First-principles data

| Compound | Space group | System | Functional | Result |
|---|---|---|---|---|
| tetragonal AuRhFe₂ | I4/mmm | - | r2SCAN | formation energy per atom -0.06 eV per atom |
| BaSrAl4S8 | C222 | - | vdW-DF2 | formation energy per atom -1.92 eV per atom |
| cubic AlCo₂Ta | Fm-3m | Ir dopant on a Co site (Ir_Co), 1 out of 16 | HSE06 | electronic DOS in a window of about ±0.4 eV centered on the Fermi energy 0.164 states/eV per atom; spin polarisation near the Fermi level 70.43 %; total magnetic moment per cell 16 μ_B; largest atomic spin magnetic moment 1.459 μ_B |
| monoclinic Sn₂HfS₄Se₂ | C2/m | two-dimensional (2D) nanosheet, 2-layer | HSE12s | calculated energy gap 1.30 eV |